First-principles data

| compound | symmetry | case | theory | result |
|---|---|---|---|---|
| Rh3Bi2Se2 | C2/m | Cl substituting for Se, 1 in 8 | PBEsol | electronic DOS in a window of about ±0.4 eV centered on the Fermi energy 0.471 states/eV per atom |
| CoPdNi2 | I-4m2 | - | rMS-RPBEl | net magnetic moment μ 0.9 μB/atom |